Simulation summary

Fd-3m YPt2(110) on P63mc AlN(11-20) was studied in r2SCAN+rVV10, where its minimum atom–atom distance between film and substrate equals 2.22 Å and its interface dipole barrier equals 0.0262 eV.
the cubic TaN (100)/KCl (100) interface was studied in r2SCAN+rVV10, where its minimum atom–atom distance between film and substrate equals 2.95 Å and its interface dipole barrier equals 1.72 eV.
Within r2SCAN+rVV10, the Au (100)/monoclinic ZrO$_{2}$ (110) interface is found to have a minimum atom–atom distance between film and substrate of 2.37 Å and an interface dipole barrier of 0.943 eV.
Within r2SCAN+rVV10, the WS$_{2}$ (0001)/Cu$_{3}$NbS$_{4}$ (110) interface is found to have a minimum atom–atom distance between film and substrate of 2.21 Å.
Within r2SCAN+rVV10, the Pt (111)/BaMg$_{2}$Sb$_{2}$ (0001) interface is found to have a minimum atom–atom distance between film and substrate of 2.57 Å and an interface dipole barrier of 2.39 eV.
the Ho (10$\bar{1}$1)/RuGe (100) interface was studied in r2SCAN+rVV10, where its minimum atom–atom distance between film and substrate equals 2.57 Å and its interface dipole barrier equals -1.41 eV.
the SrO (100)/BiAlO$_{3}$ (11$\bar{2}$0) interface was studied in r2SCAN+rVV10, where its minimum atom–atom distance between film and substrate equals 2.19 Å.
the Ti (0001)/Cu$_{3}$NbS$_{4}$ (110) interface was studied in r2SCAN+rVV10, where its minimum atom–atom distance between film and substrate equals 2.33 Å.
the Al (100)/Zn$_{2}$SnO$_{4}$ (001) [spinel (100)] interface was studied in r2SCAN+rVV10, where its minimum atom–atom distance between film and substrate equals 1.76 Å and its interface dipole barrier equals 0.338 eV.
Within r2SCAN+rVV10, the TaS$_{2}$ (0001)/SrS (100) interface is found to have a minimum atom–atom distance between film and substrate of 3.29 Å and an interface dipole barrier of 1.44 eV.
Within r2SCAN+rVV10, the CaO (100)/trigonal SiO$_{2}$ (01$\bar{1}$1) interface is found to have a minimum atom–atom distance between film and substrate of 1.64 Å.
the NdAlO$_{3}$ (01$\bar{1}$2)/4H SiC (11$\bar{2}$0) interface was studied in r2SCAN+rVV10, where its minimum atom–atom distance between film and substrate equals 1.68 Å.
the TbZn (110)/CaSe (100) interface was studied in r2SCAN+rVV10, where its minimum atom–atom distance between film and substrate equals 2.97 Å and its interface dipole barrier equals 1.12 eV.
the NiAl (111)/InF$_{3}$ (0001) interface was studied in r2SCAN+rVV10, where its minimum atom–atom distance between film and substrate equals 1.79 Å and its interface dipole barrier equals -0.735 eV.
Within r2SCAN+rVV10, the NbC (100)/NaI (100) interface is found to have a minimum atom–atom distance between film and substrate of 3.33 Å and an interface dipole barrier of 0.674 eV.
the V$_{2}$AlC (0001)/TiO$_{2}$ (101) (I4$_{1}$/amd) interface was studied in r2SCAN+rVV10, where its minimum atom–atom distance between film and substrate equals 1.84 Å and its interface dipole barrier equals -0.209 eV.
the Au (100)/AgAuF$_{4}$ (101) interface was studied in r2SCAN+rVV10, where its minimum atom–atom distance between film and substrate equals 2.18 Å and its interface dipole barrier equals -2.07 eV.
the Fe$_{4}$N (100)/AlSb (100) interface, coincidence cell 2 was studied in r2SCAN+rVV10, where its minimum atom–atom distance between film and substrate equals 2.42 Å and its interface dipole barrier equals -0.539 eV.
Within r2SCAN+rVV10, the La$_{2}$BiO$_{2}$ (103)/Rb$_{2}$S (111) interface is found to have a minimum atom–atom distance between film and substrate of 2.69 Å and an interface dipole barrier of 2.56 eV.
Within r2SCAN+rVV10, Fm-3m Co2FeAl(110) on P-4m2 InGaAs2(112) [zincblende (110)] is found to have a minimum atom–atom distance between film and substrate of 2.28 Å and an interface dipole barrier of 0.568 eV.
Within r2SCAN+rVV10, the monoclinic MoO$_{2}$ (010)/rhombohedral Al$_{2}$O$_{3}$ (0001) interface is found to have a minimum atom–atom distance between film and substrate of 1.86 Å and an interface dipole barrier of 0.174 eV.
the Ta (100)/CdF$_{2}$ (111) interface, coincidence cell 3 was studied in r2SCAN+rVV10, where its minimum atom–atom distance between film and substrate equals 2.13 Å and its interface dipole barrier equals -0.500 eV.
P63/mmc Ti2GaN(0001) on 4H SiC(10-10) was studied in r2SCAN+rVV10, where its minimum atom–atom distance between film and substrate equals 2.08 Å and its interface dipole barrier equals 0.220 eV.
Within r2SCAN+rVV10, the NiAl (110)/BaTiF$_{6}$ (11$\bar{2}$0) interface is found to have a minimum atom–atom distance between film and substrate of 1.88 Å and an interface dipole barrier of 0.262 eV.